Relaxed structures from a DFT study of interstitial Cl in Ga7AlAs8 (F-43m)

They can include metastable forms and reference structures, such as a clean host or a free molecule. Learned potentials proposed many of the starting structures, and made any amorphous part.

A periodic cell (Al4As32ClGa28, charge -1), relaxed in r2SCAN:
65
Lattice="0 11.3396 0 -11.3396 0 0 0 0 11.3396" pbc="T T T"
As -4.255 4.259 1.289
As -7.124 1.384 1.365
As -1.427 1.43 1.407
As -9.939 4.253 1.371
As -7.093 7.093 1.415
As -1.395 7.114 1.378
As -9.929 9.925 1.401
As -4.253 9.946 1.374
Ga -8.525 0.004 2.821
Ga -11.308 2.835 2.821
Ga -5.731 2.832 2.784
Ga -8.577 5.684 2.805
Ga -2.837 5.732 2.817
Ga -0.004 8.518 2.819
Ga -5.683 8.581 2.805
Ga -2.837 11.32 2.82
As -4.26 1.337 4.234
As -9.942 1.391 4.244
As -7.262 4.255 4.229
As -1.318 4.261 4.239
As -9.936 7.12 4.243
As -4.262 7.275 4.244
As -7.117 9.943 4.24
As -1.394 9.943 4.234
Cl -4.321 4.336 4.296
Al -5.634 5.638 5.61
Ga -8.572 2.83 5.662
Ga -2.818 2.834 5.709
Ga -11.317 5.684 5.668
Ga -8.495 8.502 5.659
Ga -2.827 8.583 5.667
Al -11.333 11.328 5.664
Ga -5.68 11.329 5.661
As -7.093 1.439 7.072
As -1.388 1.389 7.099
As -9.935 4.263 7.101
As -7.071 7.073 7.051
As -1.437 7.095 7.077
As -9.916 9.916 7.072
As -4.259 9.946 7.099
As -4.252 4.26 7.242
Ga -8.503 0.007 8.481
Ga -2.835 0.005 8.505
Ga -11.337 2.834 8.498
Ga -5.68 2.829 8.549
Ga -8.502 5.688 8.482
Ga -5.678 8.503 8.472
Ga -0.003 8.504 8.487
Ga -2.827 5.686 8.56
As -9.927 1.416 9.908
As -4.263 1.389 9.92
As -7.12 4.261 9.912
As -1.391 4.253 9.915
As -9.926 7.089 9.907
As -4.261 7.125 9.917
As -7.094 9.915 9.893
As -1.419 9.925 9.911
Ga -0.01 0.009 11.333
Ga -8.517 2.837 11.317
Ga -2.837 2.833 11.28
Ga -5.684 5.683 11.29
Al 0 5.674 11.316
Ga -8.505 8.504 11.325
Ga -2.836 8.52 11.328
Al -5.686 11.326 11.309

A periodic cell (Al4As32ClGa28, charge +1), relaxed in r2SCAN with forces of up to 0.26 eV/Å left:
65
Lattice="0 11.3396 0 -11.3396 0 0 0 0 11.3396" pbc="T T T"
Ga -2.815 8.514 0.014
Al -11.28 5.653 0.062
As -7.145 1.254 1.26
As -1.451 1.411 1.387
As -4.283 4.264 1.397
As -1.418 7.063 1.417
As -7.054 7.156 1.351
As -9.962 9.885 1.373
As -4.233 9.931 1.413
As -9.872 4.174 1.46
Ga -5.748 2.7 2.576
Ga -8.578 5.92 2.747
Ga -2.878 0.047 2.838
Ga -0.059 2.795 2.829
Ga -2.846 5.663 2.836
Ga -0.061 8.534 2.823
Ga -5.671 8.552 2.826
Ga -8.558 11.29 2.789
As -7.698 3.888 3.649
As -10.083 1.253 4.202
As -4.312 1.49 4.219
As -1.423 4.262 4.244
As -4.226 7.14 4.23
As -7.095 9.949 4.232
As -1.478 9.937 4.231
As -9.972 7.166 4.275
Cl -6.055 4.115 5.293
Ga -5.681 0.034 5.644
Ga -8.754 2.682 5.603
Ga -2.837 2.871 5.675
Ga -0.012 5.678 5.66
Ga -2.831 8.541 5.662
Ga -8.499 8.557 5.659
Al -0.082 11.257 5.694
Al -5.274 6.003 6.059
As -7.126 1.461 7.029
As -1.44 1.41 7.067
As -9.936 4.254 7.054
As -7.104 7.138 7.111
As -1.398 7.119 7.081
As -9.924 9.928 7.092
As -4.265 9.951 7.066
As -4.02 4.298 7.316
Ga -8.505 0.032 8.464
Ga -2.84 0.006 8.5
Ga -0.012 2.83 8.473
Ga -5.662 2.853 8.486
Ga -8.496 5.652 8.489
Ga -11.319 8.507 8.509
Ga -5.668 8.541 8.502
Ga -2.649 5.745 8.677
As -9.951 1.408 9.883
As -4.271 1.408 9.904
As -7.086 4.25 9.907
As -9.923 7.054 9.915
As -4.236 7.124 9.931
As -7.102 9.931 9.865
As -1.42 9.918 9.908
As -1.325 4.222 10.011
Ga -0.017 -0.001 11.318
Ga -8.507 2.793 11.272
Ga -2.863 2.831 11.324
Ga -5.664 5.679 11.3
Ga -8.515 8.524 11.274
Al -5.645 11.256 11.266

A periodic cell (Al4As32ClGa28, atomic moments summing to 0.6 μB), relaxed in r2SCAN:
65
Lattice="0 11.3396 0 -11.3396 0 0 0 0 11.3396" pbc="T T T"
Ga -0.008 0.007 0.008
Ga -8.498 2.834 0.015
Ga -5.664 5.662 0.008
Al -0.015 5.657 0.022
Ga -8.49 8.519 0.028
Ga -2.837 8.512 0.014
Al -5.675 11.332 0.004
As -7.087 1.413 1.417
As -1.424 1.415 1.412
As -9.936 4.233 1.41
As -4.256 4.246 1.412
As -7.074 7.087 1.414
As -1.439 7.077 1.41
As -9.922 9.937 1.413
As -4.255 9.922 1.421
Ga -8.5 0.011 2.83
Ga -5.674 2.842 2.836
Ga -0.005 2.825 2.825
Ga -8.494 5.653 2.79
Ga -2.845 5.665 2.824
Ga -5.66 8.509 2.83
Ga -0.015 8.516 2.789
Ga -2.828 11.338 2.838
As -9.938 7.071 4.131
As -9.937 1.406 4.226
As -4.261 1.412 4.244
As -1.462 4.209 4.216
As -4.263 7.074 4.226
As -7.072 9.938 4.23
As -7.097 4.248 4.256
As -1.423 9.911 4.255
Ga -0.046 5.624 5.639
Ga -5.662 0.008 5.668
Al -0.022 0.042 5.663
Ga -8.498 2.778 5.656
Ga -2.847 2.822 5.672
Al -5.626 5.651 5.664
Ga -8.474 8.534 5.681
Ga -2.891 8.511 5.657
As -7.062 1.417 7.085
As -1.447 1.414 7.089
As -9.924 4.12 7.077
As -4.255 4.223 7.088
Cl -9.914 7.091 7.059
As -6.929 7.092 7.095
As -1.549 7.086 7.077
As -4.253 9.948 7.086
As -9.92 10.078 7.093
Ga -2.842 0.014 8.512
Ga -8.488 0.064 8.526
Ga -5.657 2.829 8.512
Ga -0.006 2.795 8.51
Ga -8.455 5.654 8.505
Ga -2.874 5.663 8.509
Ga -5.605 8.523 8.529
Ga -0.018 8.556 8.506
As -4.264 1.407 9.929
As -7.067 4.224 9.946
As -1.421 4.249 9.908
As -7.088 9.923 9.916
As -1.447 9.944 9.947
As -9.929 1.421 9.955
As -9.925 7.086 10.022
As -4.249 7.08 9.954
Ga -2.834 2.836 11.329

A periodic cell (Al4As32ClGa28, charge +1), relaxed in r2SCAN with forces of up to 0.17 eV/Å left:
65
Lattice="0 11.3396 0 -11.3396 0 0 0 0 11.3396" pbc="T T T"
Ga -11.294 0.001 0.002
Ga -8.477 2.822 -0.001
Al -11.299 5.688 0.018
Ga -5.64 5.664 0.013
Ga -8.574 8.432 0.026
Ga -2.83 8.499 0.01
Ga -2.414 3.275 0.464
As -7.052 1.383 1.388
As -9.9 4.24 1.415
As -7.095 7.063 1.414
As -1.394 7.107 1.43
As -9.914 9.919 1.436
As -4.255 9.918 1.4
As -1.362 1.388 1.482
As -4.213 4.472 1.659
Ga -8.478 0.002 2.821
Ga -2.87 0.003 2.849
Ga -5.659 2.833 2.838
Ga -8.505 5.664 2.845
Ga -5.676 8.497 2.821
Ga -11.294 2.835 2.862
Ga -11.333 8.518 2.851
Ga -2.759 5.846 3.024
As -9.925 1.391 4.228
As -7.095 4.241 4.249
As -7.093 9.899 4.236
As -4.26 1.421 4.266
As -1.383 4.26 4.284
As -9.929 7.079 4.26
As -4.285 7.162 4.347
As -1.441 9.922 4.254
Ga -8.587 2.853 5.605
Al -11.331 11.32 5.64
Ga -5.707 11.337 5.636
Ga -2.828 2.839 5.664
Al -5.677 5.641 5.679
Ga -11.331 5.679 5.705
Ga -8.506 8.489 5.666
Ga -2.843 8.545 5.722
As -7.251 1.364 6.957
As -1.355 1.444 7.049
As -4.248 4.224 7.091
As -9.909 4.268 7.104
As -7.092 7.059 7.074
As -1.442 7.076 7.106
As -9.957 9.883 7.067
As -4.307 9.951 7.124
Ga -5.82 2.77 8.27
Ga -2.624 11.259 8.424
Ga -11.293 2.826 8.513
Ga -8.463 5.646 8.53
Ga -2.856 5.661 8.53
Ga -11.32 8.453 8.508
Ga -5.703 8.458 8.508
Ga -8.551 11.283 8.489
As -4.637 0.835 9.353
As -9.899 1.407 9.924
As -7.032 4.197 9.906
As -1.344 4.303 9.913
As -9.918 7.039 9.919
As -4.249 7.086 9.935
As -7.221 9.783 9.9
As -1.356 9.884 9.955
Cl -4.384 2.461 10.957
Al -5.805 11.138 11.293

A periodic cell (Al4As32ClGa28, charge +1), relaxed in r2SCAN with forces of up to 0.15 eV/Å left:
65
Lattice="0 11.3396 0 -11.3396 0 0 0 0 11.3396" pbc="T T T"
Ga -5.67 5.713 0.01
Al -5.667 11.318 0.024
As -10.454 9.546 0.87
As -7.008 1.509 1.399
As -1.421 1.481 1.449
As -9.901 4.285 1.409
As -4.258 4.271 1.396
As -1.539 6.942 1.374
As -7.109 7.147 1.392
As -4.226 9.932 1.417
Cl -8.803 9.815 2.423
Ga -2.821 0.011 2.834
Ga -11.3 2.889 2.831
Ga -5.611 2.899 2.837
Ga -8.491 5.707 2.824
Ga -0.204 8.358 2.779
Ga -5.645 8.545 2.841
Ga -2.882 5.607 2.863
Ga -8.023 0.441 3.291
As -7.072 4.283 4.239
As -9.928 7.14 4.209
As -4.258 7.08 4.244
As -1.406 9.921 4.224
As -9.923 1.471 4.309
As -4.2 1.458 4.258
As -1.385 4.272 4.263
As -6.834 9.976 4.49
Ga -11.311 5.717 5.647
Ga -2.828 8.503 5.644
Ga -8.476 2.882 5.682
Ga -2.781 2.85 5.679
Al -5.654 5.673 5.674
Ga -8.482 8.539 5.666
Al -11.314 11.304 5.667
Ga -5.468 0.096 5.849
As -9.91 4.267 7.045
As -1.387 1.393 7.077
As -7.049 1.464 7.114
As -4.228 4.253 7.078
As -7.073 7.092 7.068
As -1.422 7.091 7.06
As -9.896 9.93 7.092
As -4.15 9.908 7.168
Ga -8.452 5.603 8.434
Ga -8.468 0.011 8.488
Ga -5.612 2.846 8.531
Ga -11.327 2.854 8.452
Ga -2.825 5.671 8.491
Ga -11.32 8.479 8.457
Ga -5.669 8.508 8.499
Ga -2.77 0.003 8.555
As -9.958 6.928 9.778
As -4.241 1.387 9.948
As -9.871 1.48 9.874
As -1.426 4.221 9.888
As -7.04 4.266 9.922
As -4.253 7.09 9.902
As -7.093 9.925 9.92
As -1.36 9.881 9.951
Ga -8.547 8.349 11.096
Ga -0.049 0.209 11.257
Ga -2.848 2.849 11.333
Ga -8.489 2.89 11.336
Al -0.024 5.62 11.31
Ga -2.85 8.484 11.334

A periodic cell (Al4As32ClGa28, charge +1), relaxed in r2SCAN with forces of up to 0.16 eV/Å left:
65
Lattice="0 11.3396 0 -11.3396 0 0 0 0 11.3396" pbc="T T T"
Ga -0.003 0.033 0.012
Ga -2.876 8.501 0.013
Al -0.194 5.717 0.114
Ga -8.57 8.728 0.13
As -7.137 7.098 1.336
As -7.096 1.424 1.401
As -1.439 1.431 1.402
As -9.95 4.277 1.357
As -4.274 4.258 1.399
As -4.278 9.932 1.403
As -1.554 7.106 1.53
As -9.97 10.055 1.554
Ga -2.847 0.001 2.818
Ga -11.335 2.849 2.781
Ga -5.671 2.827 2.811
Ga -8.515 5.669 2.782
Ga -5.693 8.477 2.774
Ga -8.482 0.066 2.892
Ga -2.904 5.639 2.882
Ga -0.048 8.519 2.853
As -9.945 1.443 4.229
As -4.258 1.409 4.237
As -1.418 4.232 4.223
As -7.099 4.252 4.208
As -9.927 7.085 4.208
As -4.3 7.085 4.224
As -7.072 9.905 4.215
As -1.447 9.94 4.261
Al -0.013 0.029 5.636
Ga -8.501 2.801 5.603
Ga -2.818 2.815 5.642
Al -5.65 5.648 5.607
Ga -11.336 5.667 5.602
Ga -8.511 8.498 5.604
Ga -2.884 8.499 5.619
Ga -5.655 11.297 5.635
As -7.075 1.378 7.027
As -9.944 4.192 7.009
As -4.228 4.239 7.04
As -7.032 7.101 6.99
As -1.456 7.054 7.002
As -9.892 9.963 7.006
As -1.413 1.411 7.089
As -4.256 9.9 7.089
Ga -8.061 5.216 8.056
Ga -0.078 8.584 8.266
Ga -5.491 2.643 8.397
Ga -8.496 0.004 8.479
Ga -11.337 2.826 8.512
Ga -2.838 5.659 8.479
Ga -5.677 8.486 8.505
Ga -2.796 11.289 8.494
As -4.178 1.327 9.934
As -9.921 1.403 9.901
As -6.863 4.008 9.851
As -1.417 4.271 9.903
As -4.249 7.078 9.896
As -7.114 9.916 9.903
Cl -8.888 6.034 10.026
As -1.386 9.882 9.951
As -10.505 7.658 10.284
Ga -8.503 2.828 11.297
Ga -2.838 2.849 11.326
Ga -5.674 5.654 11.276
Al -5.695 11.331 11.327

A periodic cell (Al4As32ClGa28, charge +1), relaxed in r2SCAN with forces of up to 0.16 eV/Å left:
65
Lattice="0 11.3396 0 -11.3396 0 0 0 0 11.3396" pbc="T T T"
Al -5.644 0.012 0.011
Ga -8.471 2.775 0.02
Al -11.29 5.662 0.039
Ga -5.637 5.685 0.04
Ga -2.814 8.498 0.018
Ga -11.325 11.314 0.002
Ga -2.625 2.912 0.188
As -7.053 1.397 1.446
As -9.886 4.208 1.431
As -7.07 7.074 1.396
As -1.394 7.074 1.429
As -9.915 9.9 1.41
As -4.238 9.909 1.418
As -1.314 1.381 1.514
As -4.201 4.278 1.466
Ga -5.629 2.831 2.835
Ga -8.488 5.669 2.81
Ga -5.608 8.408 2.781
Ga -11.331 8.494 2.839
Ga -8.486 11.292 2.815
Ga -2.834 11.325 2.849
Ga -11.268 2.808 2.9
Ga -2.778 5.671 2.886
As -7.111 9.741 4.121
As -7.029 4.296 4.224
As -9.93 7.043 4.239
As -9.869 1.346 4.309
As -4.258 1.404 4.271
As -1.392 4.209 4.289
As -4.212 7.071 4.282
As -1.421 9.906 4.25
Ga -5.707 11.158 5.447
Ga -8.549 3.018 5.597
Ga -2.819 2.798 5.707
Al -5.648 5.686 5.696
Ga -0.009 5.671 5.685
Ga -8.519 8.439 5.66
Ga -2.833 8.52 5.694
Al -0.02 11.29 5.688
As -7.623 1.012 6.556
As -1.388 1.405 7.108
As -9.922 4.293 7.128
As -4.166 4.314 7.096
As -7.06 7.093 7.095
As -1.414 7.091 7.09
As -10.038 9.761 7.066
As -4.271 9.956 7.078
Cl -5.957 1.287 8.096
Ga -2.81 0.014 8.528
Ga -11.326 2.834 8.521
Ga -8.464 5.701 8.513
Ga -2.773 5.718 8.525
Ga -5.654 8.517 8.508
Ga -8.707 11.175 8.479
Ga -0.024 8.416 8.56
Ga -5.182 3.24 8.985
As -9.917 1.399 9.916
As -1.36 4.283 9.943
As -4.238 7.094 9.934
As -1.408 9.898 9.927
As -7.086 9.953 9.895
As -7.083 4.286 9.995
As -9.884 7.069 9.963
As -3.991 1.441 10.183
Ga -8.465 8.522 11.332

A periodic cell (Al8As64ClGa56, atomic moments summing to 0.6 μB), relaxed in r2SCAN with forces of up to 0.11 eV/Å left:
129
Lattice="-11.3396 0 11.3396 0 11.3396 11.3396 -11.3396 11.3396 0" pbc="T T T"
Ga -0.003 0.01 0.006
Ga -8.489 8.514 0.037
As -1.418 1.421 1.417
As -4.253 4.251 1.413
As -7.069 7.09 1.426
As -9.919 9.939 1.423
Ga -2.842 5.665 2.824
As -4.247 1.424 4.249
As -1.442 4.229 4.224
As -7.082 4.26 4.249
As -9.918 7.093 4.246
As -4.26 7.088 4.235
As -12.753 9.926 4.248
As -7.083 9.925 4.248
As -9.922 12.743 4.232
Ga -11.352 16.967 5.648
Ga -5.657 0.011 5.664
Ga -8.499 2.839 5.663
Ga -2.839 2.829 5.668
Ga -11.334 5.674 5.668
Al -5.67 5.678 5.662
Ga -14.169 8.507 5.664
Ga -8.503 8.507 5.669
Ga -2.87 8.505 5.66
Al -11.341 11.341 5.661
Ga -8.495 14.114 5.657
As -7.068 1.437 7.084
As -9.92 4.255 7.085
As -4.265 4.251 7.076
As -12.754 7.092 7.086
As -7.085 7.091 7.085
As -1.533 7.095 7.094
As -15.576 9.938 7.083
As -9.924 9.931 7.08
As -4.26 9.934 7.085
As -12.77 12.741 7.08
As -7.069 12.742 7.087
As -9.919 15.446 7.084
Ga -8.491 0.051 8.513
Ga -11.341 2.838 8.506
Ga -5.661 2.838 8.5
Ga -14.172 5.667 8.504
Ga -8.503 5.674 8.503
Ga -2.874 5.655 8.509
Ga -16.959 8.514 8.515
Ga -11.332 8.507 8.502
Ga -5.671 8.506 8.505
Ga -14.173 11.339 8.502
Ga -8.499 11.332 8.505
Ga -2.843 11.35 8.506
Ga -11.346 14.115 8.507
Ga -8.487 16.985 8.511
As -9.92 1.436 9.935
As -12.753 4.258 9.925
As -7.085 4.257 9.921
As -15.575 7.089 9.936
As -9.918 7.092 9.923
As -4.256 7.096 9.93
As -18.421 9.931 9.92
As -12.754 9.924 9.922
As -7.079 9.928 9.927
As -1.442 9.959 9.945
As -9.916 12.745 9.934
As -15.586 12.764 9.919
As -4.253 12.762 9.917
As -12.746 15.598 9.915
As -7.062 15.575 9.939
As -9.917 18.443 10.044
Ga -8.505 2.836 11.343
Ga -17.001 5.666 11.342
Al -11.34 5.677 11.337
Ga -5.665 5.67 11.335
Ga -14.173 8.505 11.344
Ga -8.5 8.507 11.337
Ga -2.838 8.518 11.344
Al -17.008 11.346 11.334
Ga -11.334 11.338 11.34
Al -5.667 11.35 11.338
Ga -14.166 14.178 11.334
Ga -8.498 14.172 11.342
Al -11.346 17.009 11.37
As -9.928 4.248 12.741
As -12.77 7.087 12.744
As -7.069 7.096 12.745
As -9.919 9.937 12.746
As -4.255 9.929 12.749
As -15.591 9.934 12.752
As -18.423 12.763 12.756
As -12.751 12.762 12.757
As -7.087 12.762 12.752
As -15.588 15.601 12.755
As -9.922 15.591 12.755
As -12.767 18.435 12.761
Ga -8.49 5.653 14.124
Ga -11.345 8.506 14.131
Ga -11.339 2.828 14.165
Ga -17 8.506 14.169
Ga -5.66 8.52 14.168
Ga -19.841 11.34 14.168
Ga -14.164 11.332 14.179
Ga -8.495 11.348 14.165
Ga -2.836 11.338 14.17
Ga -17.009 14.178 14.178
Ga -11.329 14.178 14.17
Ga -5.67 14.174 14.172
Ga -14.17 17.014 14.172
Ga -8.501 17.008 14.168
Ga -11.338 19.846 14.169
As -9.909 7.095 15.459
As -12.744 9.922 15.599
As -7.057 9.957 15.569
As -15.586 12.762 15.591
As -9.914 12.773 15.574
As -18.428 15.599 15.598
As -12.752 15.598 15.59
As -15.579 18.438 15.576
Ga -8.481 8.539 17
Ga -17.003 11.337 17.007
Al -11.342 11.393 17
Ga -14.172 14.178 17.013
Al -16.966 17.008 16.994
As -9.916 10.071 18.428
As -12.768 12.772 18.428
As -15.585 15.591 18.422
Cl -21.258 18.421 18.408
As -18.291 18.442 18.426
Ga -17 14.171 19.842
Ga -11.348 8.547 19.866
Ga -14.173 14.174 22.674

A periodic cell (Al8As64ClGa56, charge -1), relaxed in r2SCAN:
129
Lattice="-11.3396 0 11.3396 0 11.3396 11.3396 -11.3396 11.3396 0" pbc="T T T"
As -1.42 1.424 1.418
As -4.252 4.255 1.419
As -7.086 7.091 1.419
As -9.922 9.926 1.409
Ga -2.834 0.002 2.831
Ga -8.509 5.679 2.836
Ga -11.335 8.516 2.824
As -12.732 9.95 4.246
As -9.947 12.737 4.247
As -4.253 1.423 4.251
As -7.089 4.26 4.254
As -1.42 4.255 4.25
As -9.917 7.107 4.254
As -4.257 7.091 4.254
As -7.102 9.922 4.253
Ga -5.672 0.005 5.67
Ga -8.51 2.842 5.672
Ga -11.313 5.681 5.674
Al -5.676 5.678 5.674
Ga -8.511 8.516 5.673
Ga -14.161 8.579 5.673
Al -11.338 11.342 5.675
Ga -5.677 11.318 5.674
Ga -14.174 14.176 5.676
Ga -8.575 14.166 5.672
As -7.087 1.426 7.084
As -9.918 4.261 7.1
As -4.256 4.26 7.087
As -12.779 7.085 7.079
As -7.092 7.096 7.089
As -1.422 7.091 7.083
As -15.594 9.946 7.106
As -9.925 9.93 7.098
As -4.256 9.923 7.099
As -12.754 12.758 7.093
As -7.081 12.784 7.079
As -9.942 15.598 7.105
Ga -11.336 2.831 8.509
Ga -5.674 2.842 8.508
Ga -8.511 5.679 8.509
Ga -2.838 5.679 8.506
Ga -11.353 8.498 8.492
Ga -5.675 8.516 8.508
Ga -14.178 11.349 8.515
Ga -8.493 11.358 8.491
Ga -11.344 14.181 8.515
Ga -14.163 5.68 8.571
Ga -5.675 14.167 8.573
As -9.922 1.416 9.919
As -12.732 4.254 9.942
As -7.102 4.26 9.916
As -15.595 7.112 9.94
As -9.926 7.102 9.924
As -4.256 7.107 9.915
As -18.425 9.916 9.908
As -12.75 9.93 9.923
As -7.1 9.93 9.923
As -1.412 9.926 9.919
As -4.25 12.736 9.944
As -15.598 12.756 9.917
As -9.926 12.752 9.924
As -12.75 15.604 9.915
As -7.108 15.599 9.94
As -9.911 18.432 9.908
Ga -11.341 0.007 11.339
Ga -14.172 2.838 11.335
Ga -8.512 2.831 11.332
Ga -17.011 5.675 11.339
Al -11.339 5.681 11.336
Ga -5.676 5.681 11.31
Ga -19.841 8.508 11.332
Ga -14.178 8.521 11.343
Ga -2.827 8.516 11.332
Al -17.015 11.33 11.323
Al -5.678 11.342 11.336
Ga -14.179 14.186 11.306
Ga -8.518 14.181 11.343
Al -11.325 17.021 11.322
Ga -8.494 8.498 11.351
Ga -11.356 11.359 11.355
As -9.944 4.254 12.73
As -15.598 9.924 12.749
As -9.925 9.929 12.749
As -4.248 9.95 12.729
As -18.45 12.727 12.719
As -15.596 15.601 12.661
As -9.918 15.605 12.748
As -12.722 18.455 12.72
As -12.755 7.1 12.753
As -7.081 7.085 12.777
As -12.774 12.778 12.77
As -7.095 12.759 12.752
Ga -11.337 2.838 14.169
Ga -14.173 5.681 14.171
Ga -8.574 5.68 14.161
Ga -17.012 8.514 14.175
Ga -11.345 8.521 14.176
Ga -5.675 8.579 14.159
Ga -19.851 11.34 14.164
Ga -14.181 11.315 14.177
Ga -8.517 11.35 14.176
Ga -17.069 14.167 14.161
Ga -11.309 14.186 14.175
Ga -5.678 14.176 14.172
Ga -14.164 17.073 14.162
As -9.943 7.112 15.593
As -12.753 9.924 15.595
As -7.108 9.946 15.592
As -15.597 12.67 15.595
As -9.92 12.757 15.595
As -18.601 15.596 15.59
As -12.663 15.601 15.594
As -15.593 18.608 15.59
Cl -15.659 15.668 15.658
Ga -11.341 5.675 17.008
Ga -14.178 8.514 17.01
Al -11.326 11.33 17.011
Al -16.965 16.97 16.963
Ga -19.831 19.836 17.016
Ga -14.163 14.168 17.067
As -9.911 9.916 18.422
As -12.722 12.726 18.448
As -18.402 18.406 18.398
As -15.592 15.596 18.599
Ga -11.335 8.508 19.839
Ga -14.167 11.34 19.849
Ga -8.503 11.339 19.839
Ga -19.83 17.024 19.828
Ga -17.019 19.835 19.828

A periodic cell (Al8As64ClGa56, charge +1), relaxed in r2SCAN:
129
Lattice="-11.3396 0 11.3396 0 11.3396 11.3396 -11.3396 11.3396 0" pbc="T T T"
As -1.443 1.39 1.392
As -4.245 4.252 1.423
As -7.09 7.083 1.417
As -9.962 9.853 1.379
Ga -5.672 2.839 2.839
Ga -0.049 2.798 2.822
Ga -5.669 8.5 2.83
Ga -8.544 11.247 2.795
As -4.251 1.416 4.25
As -1.426 4.24 4.244
As -12.774 9.888 4.235
As -7.098 9.909 4.243
As -10.069 12.586 4.188
As -7.087 4.254 4.255
As -9.924 7.083 4.251
As -4.26 7.086 4.252
Ga -8.748 13.984 5.625
Ga -8.502 2.839 5.67
Ga -11.327 5.679 5.686
Al -5.671 5.668 5.668
Ga -0.024 5.664 5.659
Ga -14.14 8.527 5.692
Ga -8.51 8.5 5.672
Al -11.406 11.254 5.692
Ga -16.995 11.352 5.685
Ga -14.178 14.166 5.674
As -7.097 12.802 7.047
As -7.091 1.415 7.091
As -4.259 4.247 7.081
As -9.919 4.252 7.096
As -12.709 7.118 7.12
As -7.088 7.084 7.08
As -1.433 7.088 7.073
As -15.579 9.93 7.103
As -9.903 9.932 7.097
As -4.27 9.936 7.071
As -12.756 12.748 7.083
As -9.931 15.585 7.054
Ga -8.502 5.676 8.506
Ga -2.847 5.667 8.492
Ga -16.989 8.529 8.542
Ga -11.295 8.53 8.536
Ga -5.682 8.514 8.489
Ga -0.007 8.493 8.49
Ga -14.161 11.349 8.52
Ga -2.845 11.336 8.495
Ga -8.488 11.374 8.49
Ga -17.006 14.166 8.501
Ga -11.346 14.173 8.5
Ga -8.49 16.978 8.495
Ga -13.991 5.746 8.691
As -9.948 1.39 9.898
As -7.096 4.239 9.915
As -9.898 7.089 9.948
As -4.268 7.088 9.907
As -18.446 9.889 9.907
As -12.743 9.933 9.939
As -1.434 9.904 9.907
As -7.077 9.954 9.903
As -15.598 12.749 9.924
As -9.917 12.771 9.919
As -4.26 12.755 9.911
As -12.772 15.588 9.909
As -7.076 15.601 9.936
As -9.938 18.392 9.89
As -12.663 4.228 10.018
As -15.561 7.119 9.973
Ga -8.518 2.797 11.291
Ga -5.682 5.665 11.316
Ga -2.851 8.492 11.333
Ga -8.494 8.553 11.323
Al -16.987 11.254 11.273
Al -5.668 11.349 11.339
Ga -0.018 11.312 11.323
Ga -11.336 11.361 11.345
Ga -14.18 14.173 11.334
Ga -8.506 14.182 11.346
Ga -2.848 14.169 11.337
Al -11.353 16.993 11.327
Ga -8.518 19.796 11.312
Ga -16.994 5.679 11.354
Al -11.289 5.679 11.39
Ga -14.145 8.529 11.386
As -18.491 12.586 12.61
As -7.061 7.133 12.731
As -4.256 9.923 12.75
As -15.628 15.585 12.748
As -12.79 18.391 12.742
As -9.91 4.2 12.77
As -12.731 7.088 12.782
As -15.584 9.932 12.777
As -9.919 9.942 12.762
As -12.762 12.771 12.764
As -7.08 12.766 12.753
As -9.927 15.601 12.754
Ga -17.054 13.984 13.933
Ga -8.595 5.837 14.086
Ga -14.174 5.677 14.179
Ga -5.677 8.545 14.19
Ga -11.358 8.552 14.186
Ga -14.189 11.372 14.192
Ga -8.509 11.369 14.172
Ga -11.335 14.182 14.174
Ga -14.185 16.975 14.19
Ga -8.504 17.003 14.176
Ga -11.369 19.796 14.163
Ga -14.185 22.667 14.177
As -18.97 15.173 15.049
As -9.95 7.133 15.62
As -12.776 9.954 15.604
As -7.085 9.959 15.596
As -15.634 12.799 15.583
As -9.927 12.767 15.6
As -12.745 15.6 15.606
As -15.543 18.486 15.58
Cl -17.393 15.492 16.63
Ga -14.19 8.514 16.999
Ga -8.49 8.545 17.004
Ga -17.033 11.349 16.989
Al -11.341 11.35 17.012
Ga -14.168 14.213 17.031
Al -16.597 17.377 17.422
As -9.931 9.923 18.424
As -12.769 12.755 18.42
As -18.439 18.487 18.477
As -15.358 15.656 18.661
Ga -11.344 14.168 19.833
Ga -19.844 22.666 19.835
Ga -16.989 14.215 19.853
